The band of the Si-O stretch of OH bonded to Si (mixed with the bend of OH bonded to Si; motion of the slab's own bonds; the higher in wavenumber of 2 such; one mode per cell) at the reacting site before the step O-H* + Hf(NEtMe)4 → O-Hf(NEtMe)3* + HNEtMe on amorphous SiO2 with 4.1 OH per nm² (1.5 nm² cell) was studied in rev-vdW-DF2 (remark: one small patch, and a learned potential made the glass), where its mean length of the stretching bonds equals 1.607 Å.